Computed values

a Pca2_1 Hf₀.₅Zr₀.₅O₂ (111) slab in vacuum (5 cation layers) (clean slab, c as the polar axis, Hf layers alternating with Zr layers) was studied in r2SCAN+rVV10 (remark: not checked against measurements), where its average bond length of 2-fold coordinated O at the negative polar surface equals 1.99 Å, its mean Bader charge on O atoms coordinated to 2 cations on the negatively poled surface equals -1.25 e, its average bond length of 3-fold coordinated O at the negative polar surface equals 2.14 Å, its mean Bader charge on O atoms coordinated to 3 cations on the negatively poled surface equals -1.33 e, its average bond length of 4-fold coordinated O at the negative polar surface equals 2.20 Å and its mean Bader charge on O atoms coordinated to 4 cations on the negatively poled surface equals -1.33 e.
the 3-cation-layer unsupported (011) slab of polar Pmn2_1 HfO₂ (indexed using lattice constants 3.4 × 5.1 × 3.8 Å, uncoated, each face named for its polarity prior to relaxation) was studied in r2SCAN+rVV10 (remark: not checked against measurements; the film left that phase as it relaxed, and what it became depends on the search), where its average bond length of 2-fold coordinated O at the negative polar surface equals 1.98 Å, its mean Bader charge on O atoms coordinated to 2 cations on the negatively poled surface equals -1.22 e, its average bond length of 3-fold coordinated O at the negative polar surface equals 2.13 Å, its mean Bader charge on O atoms coordinated to 3 cations on the negatively poled surface equals -1.33 e, its average bond length of 4-fold coordinated O at the negative polar surface equals 2.19 Å and its mean Bader charge on O atoms coordinated to 4 cations on the negatively poled surface equals -1.35 e.
Within r2SCAN+rVV10, a free-standing (010) film of 7 cation layers cut from polar orthorhombic (Pca21) ZrO2 (polar axis c, bare) (remark: not checked against measurements) is found to have an average M–O_2c bond length at the higher-vacuum-level surface of 2.05 Å, a mean net atomic charge from Bader analysis for oxygen bonded to 2 cations at the surface with the higher vacuum energy level of -1.27 e, an average M–O_3c bond length at the higher-vacuum-level surface of 2.12 Å and a mean net atomic charge from Bader analysis for oxygen bonded to 3 cations at the surface with the higher vacuum energy level of -1.34 e.
a free-standing (101) film of 6 cation layers cut from rutile (P42/mnm) SnO2 (at +2% biaxial strain, bare) was studied in r2SCAN+rVV10 (remark: not checked against measurements), where its ⟨dM–O⟩ for surface μ_2-O equals 2.00 Å, its mean Bader charge of 2-coordinate oxygen at the surface equals -1.19 e, its ⟨dM–O⟩ for surface μ_3-O equals 2.15 Å and its mean Bader charge of 3-coordinate oxygen at the surface equals -1.25 e.